DFT results

Calculations on TiSi2O6 (C222) (33% unlike-species pairs, P2 ordering) with PBE+U yield a relative energy taking the C222 atomic ordering with 67% unlike-species pairs as zero of 12.83 meV/atom.